Ti2NiIr9 [P4/mmm] / r²SCAN / abs(CQ) for Ni: 9.01 MHz / Ni NQR frequency ν_NQR (highest line): 4.50 MHz